Calculated properties

| crystal | symmetry | system | functional | remark | result |
|---|---|---|---|---|---|
| β-Ga2O3 | C2/m | Fe at an interstitial site, q = +3, 5 unpaired spins | HSE06 hybrid DFT | - | shortest Fe–O distance around Fe (×2) 1.85 Å; 3rd shortest Fe–O interatomic distance 1.94 Å; 4th shortest Fe–O interatomic distance 2.08 Å; iron–oxygen separation for the 5th to 6th closest neighbouring oxygen atoms 2.28 Å |
| HCOOH* + Cl* → HCOO* + HCl* over Ir(111) at an Cl precoverage of 7.8 per nm² | - | lateral cell area: 1.03 nm² | rev-vdW-DF2 | not checked against measurements; the search may have missed a lower arrangement of the layer | reaction energy relative to isolated adsorbed species, without coadsorbate interactions 0.13 eV |
| the aqueous oxidation of the Ge-Si bond of Ge(OH)2F-SiH3 (a cluster model of SiGe) by HO2⁻ | - | 3 further explicit waters, etchant at 1 mol/L, multistep oxidation | ωB97M-V/C-PCM//B3LYP-D4 | this method missed its lab check; the change with temperature is unreliable; another path, with a much lower barrier, may be taken instead; ωB97M-V's barriers for Ge and SiGe are far above those from measured etch rates | log10 of the reaction rate per bond in 1/s from the Eyring equation at 80 °C with 1 M etchant 7.3 |
| In-Zn-O in the amorphous phase (In:Zn at. ratio 1:3) | - | O atom (bonded to 2 In and 2 Zn; 3.20 Å from the defect) at interstitial H (charge -1; as H on metal; nearest metals Zn at 1.6 Å, Zn at 1.9 Å, In at 2.2 Å, Zn at 3.0 Å and Zn at 3.1 Å) | r2SCAN meta-GGA | not checked against measurements; a learned potential made the glass; usually not the lowest form at this charge; without the cell's charged background, about 0.2 eV higher per unit of positive charge; with the core hole its sign may differ | initial-state ΔBE(O 1s) vs. the O mean in the defect-free film 0.01 eV; O 1s BE shift (initial state only, same atom, defective minus pristine) -0.14 eV |
| N_O defect near the Al2O3-on-GaN(0001) interface | - | a-Al2O3/GaN(0001) Ga-face, interface 1, 4.7 Å into the a-Al2O3, site bonded to 3 Al | HSE06 hybrid DFT | one site in one model; this method missed its lab check | A_iso(14N) of the atom with the highest spin population, q = 0 21.4 MHz |
| As dangling bond (backed by one Al, one Ga and one In) near the interface of Al2O3 on As-terminated In0.5Ga0.5As(001) | - | 1.1 Å into the In0.5Ga0.5As from interface 1, the upper As-terminated (001) face of In0.5Ga0.5As against Al2O3, total charge 0, reaction: As-H + H2O → As-OH + H2 | r2SCAN+rVV10 + transition-state theory with a kT/h prefactor | one path at one site in one model; an end point may not be fully relaxed; may include a change elsewhere in the stack; more than one step, with one saddle converged; not checked against measurements | log10 of the ZPE-corrected forward rate constant in s⁻¹ at 125 °C -9.3; log10 of the ZPE-corrected forward rate constant in s⁻¹ at 400 °C 0.0 |
| a-GeSe2 | - | reaction Ge-Se + NH3 → Ge-NH2 + H-Se of one molecule with one Ge-Se bond, one typical bond, r = 2.4 Å, θ(Ge–Se–Ge) = 101°, nearest neighbors of attacked Ge: 4 Se, of leaving Se: 2 Ge | PBE0-D3(BJ) on r2SCAN+rVV10 geometries | a learned potential made the glass; the highest of 2 saddles; a higher saddle may lie on the way | computed gamma-point energy gap of the simulation cell at the TS geometry 2.28 eV |
| 4H-SiC | - | Si-site Be, 4H polytype, charge 0, spin 1, on the hexagonal site of Si, about Cs symmetry, nucleus: C with 4 Si at 1.89 to 1.91 Å, 3.01 Å from the atom with the most spin, mean of 2 alike | r2SCAN on HSE06 geometries | - | N↑ − N↓ in the atom's Voronoi cell 0.063 electrons |
| bond-breaking step that turns adsorbed SiCl2I2 into adsorbed SiCl2I plus iodine adatom on Co/Si-terminated CoSi2(110) | - | - | rev-vdW-DF2 | - | Si-I bond length in the transition state (breaking bond) 2.97 Å; imaginary frequency of the transition state (magnitude, rigid slab) 15 cm^-1; net adsorbate charge at the transition state from Bader analysis -0.31 e; ZPE correction to the forward barrier -0.03 eV |
| heavily silicon-doped AlP (F-43m, 1.5×10²¹ dopant atoms/cm³ on 6.25% of the aluminum sites) | - | non-SOC calculation, ordered array of neutral impurities, host at its undoped r2SCAN lattice constants | r2SCAN meta-GGA | not checked against measurements | VBM shift upon doping, with host-core alignment -0.059 eV; Bloch spectral weight of the VB edge 98 %; Si-projected weight of the valence-band edge 0.7 %; ΔE_C on doping (host-core aligned) -0.094 eV; unfolded spectral weight of the conduction band minimum 98 %; Si character of the CBM 6.4 % |
| the aqueous cleavage of the Si-O bond of Si(OH)F2-OSiH3 (a cluster model of SiO2) by acid hydrolysis with H3O⁺ | - | 1 further explicit water, etchant at 1 mol/L, associative path | LC-ωPBE-D3(BJ)/SMD//B3LYP-D4 | this method missed its lab check; with so few waters the separated reactants lie too high, so the etchant seems too reactive | ΔG of the reactant complex vs. separated reactants (25 °C) 29.9 kJ mol⁻¹; Gibbs energy of activation Δ‡G for TS1 measured from the isolated reactants (formation of the Si-O bond, 25 °C) 65.1 kJ mol⁻¹; free energy of intermediate 1 (adduct) at 25 °C with respect to the separated reactants 60.2 kJ mol⁻¹; ΔG(separated reactants → TS2) at 25 °C (H transfer) 103.4 kJ mol⁻¹; ΔG(separated reactants → adduct Int2) at 25 °C 84.0 kJ mol⁻¹; ΔG(TS3, Si–O cleavage + H transfer) vs. separated reactants at 25 °C 84.4 kJ mol⁻¹ |
| substrate-free SnO2 film (tetragonal rutile, P42/mnm) with (110) orientation and 6 layers of cations | - | In-doped on Sn sites in a 2×1 cell, 2 In and 1 O vacancy per 43 Å² cell, bare, dopants in the middle layers | r2SCAN+rVV10 | not checked against measurements; the k-mesh can miss a band edge | IP (average of both sides) 7.76 eV; EA (average of both surfaces) 6.64 eV; computed energy band gap (counting any surface states) 1.13 eV |
| gaseous AlMe(nPr) | - | name: methyl(propyl)aluminium | G0W0@ωB97X-D3(BJ)//ωB97X-D3(BJ) | not checked against measurements | vertical ionization energy from occupied level 1 (counted from the HOMO, degenerate levels as one) 7.2 eV; vertical ionization energy from occupied level 2 (counted from the HOMO, degenerate levels as one) 9.5 eV; vertical ionization energy from occupied level 3 (counted from the HOMO, degenerate levels as one) 9.9 eV; vertical ionization energy from occupied level 4 (counted from the HOMO, degenerate levels as one) 12.0 eV; vertical ionization energy from occupied level 5 (counted from the HOMO, degenerate levels as one) 12.1 eV; vertical ionization energy from occupied level 6 (counted from the HOMO, degenerate levels as one) 12.5 eV |
| aqueous half-reaction [WOCl2(OH)(H2O)2] + H⁺ + e⁻ ⇌ [WCl2(OH)2(H2O)2] | - | - | PBE0-D3(BJ)/SMD//B3LYP-D4 with 12 explicit outer waters | the method's mean absolute error on like measurements is 0.19 V | standard electrode potential vs SHE -0.57 V |
| amorphous In-Ga oxide (In:Ga = 1:2) | - | O atom (bonded to 2 In and 1 Ga; 3.76 Å from the defect) at an O vacancy (charge 0; the missing O was bonded to 2 In and 2 Ga; nearest metals Ga at 1.5 Å, In at 1.8 Å, In at 2.2 Å, Ga at 2.5 Å and Ga at 3.7 Å) | r2SCAN meta-GGA | not checked against measurements; a learned potential made the glass; with the core hole its sign may differ | initial-state ΔBE(O 1s) vs. the O mean in the defect-free film -0.41 eV; O 1s BE shift (initial state only, same atom, defective minus pristine) -0.09 eV |
| W_Cu at the Al-terminated θ-CuAl2(001)/N-terminated WC-type TaN(0001) coincidence interface | - | solute coverage 1 atom per 1.08 nm², 3:15 coincidence cell, 15° rotation, TaN strained 0.1% and -3.7% | r2SCAN meta-GGA | not checked against measurements; an idealized interface, with no sites tried inside the TaN | E_seg at the most stable segregation site, relative to a substitutional site in bulk CuAl2 (negative if bound) -1.26 eV |
| dissociation of adsorbed SiHI2 into SiHI* and I* on Si-terminated Mo5Si3(110) | - | - | r2SCAN+rVV10//rev-vdW-DF2 | the same calculation in rev-vdW-DF2 missed its lab check | activation energy from the adsorbed reactant 0.49 eV |
| Ta | Im-3m | vacancy-mediated migration of Hf, substitutional on the Ta site, paired with V_Ta | r2SCAN meta-GGA | - | q_Bader(Hf) at the transition state 0.98 e; m_Hf at the TS 0 μB; defect relaxation volume in the saddle-point configuration -4.0 Å^3; nearest hafnium-tantalum distance at the transition state 2.88 Å |
| corundum (Al2O3) | - | O-site Cl complexed with Al-site Zr, spin-1 center in the 0 charge state, symmetry close to C1 | DD-PBE0 on HSE06 geometries | the ground state is unsure | sum of Al atomic spin populations 0.10 electrons; sum of Cl atomic spin populations 0.12 electrons; sum of O atomic spin populations 0.48 electrons; sum of Zr atomic spin populations 1.29 electrons |
| hydroxylated monoclinic HfO2(-111), with 2.3 terminal OH and 2.3 bridging OH per nm² | - | C atom (in COS; bonded to O and S, and to O of the surface) of reacted COS (turned into CHO2S (with OH from the slab, on Hf)), coverage 0.76 per nm² | r2SCAN+rVV10 | other products may be lower | interatomic distance between bonded C and O atoms 1.25 Å; interatomic distance between bonded C and S atoms 1.71 Å; C–O(surf) bond length 1.33 Å; z − z(top heavy atom of the adsorbate-free surface) 1.0 Å |
| (111) face of TiN with NH filling all positions of the missing next nitrogen layer | - | N atom (in C6H18N3Zr; bonded to 2 C and Zr; accepting an H bond from N; one of 3 alike) of the adsorbed product of the step N-H* + Zr(NMe2)4 → N-Zr(NMe2)3* + HNMe2, adsorption density 1.08 nm⁻² | r2SCAN ΔSCF on r2SCAN+rVV10 geometries | its lab check passed, but had no case like this; an idealized termination; the product may have lower forms | initial-state term of ΔE_B(N 1s) relative to the substrate line -0.84 eV |
| polar orthorhombic Hf0.5Zr0.5O2 (space group Pca2_1) with 6.25% of the cations replaced by Al and 6.25% by P | - | stress-free, one Hf14Zr14Al2P2O64 SQS, monodomain, 1 = long axis, 3 = polarization direction with fluorite as the nonpolar reference | r2SCAN+rVV10 | not checked against measurements; uncertain, as one strain is very soft | piezoelectric charge constant d31 -4.2 pm/V; piezoelectric charge constant d32 -3.0 pm/V; piezoelectric charge constant d15 -3.0 pm/V; piezoelectric charge constant d24 8.8 pm/V |
| Ga-Zn-O in the amorphous phase (Ga:Zn at. ratio 1:2) | - | Zn atom (bonded to 4 O; 2.60 Å from the defect) at interstitial H (charge -1; as a hydroxyl; nearest metals Zn at 2.2 Å, Zn at 2.4 Å, Zn at 2.5 Å, Zn at 2.6 Å and Zn at 2.7 Å) | r2SCAN meta-GGA | not checked against measurements; a learned potential made the glass; metals trap two of the electrons, and in HSE06 such forms are almost never as stable as charge +1; includes a lasting rearrangement of the glass; without the cell's charged background, about 0.2 eV higher per unit of positive charge; with the core hole its sign may differ | initial-state ΔBE(Zn 1s) vs. the Zn mean in the defect-free film -0.01 eV; Zn 1s BE shift (initial state only, same atom, defective minus pristine) -0.20 eV |
| amorphous In-Ga-Zn oxide (In:Ga:Zn = 2:1:1) | - | In atom (neighbours O at 2.06, 2.11, 2.14 and 2.24 Å; H at 1.81 Å; nearest metal Ga at 3.05 Å; 1.81 Å from the defect) at an O vacancy holding one H (charge +1; as H on metal; the missing O was bonded to 3 In; nearest metals In at 1.9 Å, In at 2.1 Å, In at 2.3 Å, In at 3.1 Å and Ga at 3.3 Å) | HSE06 ΔSCF on r2SCAN geometries | not checked against measurements; a learned potential made the glass; without the cell's charged background, about 0.2 eV higher per unit of positive charge | In 3d core-level shift (CLS) from the mean In binding energy in the pristine film 0.37 eV |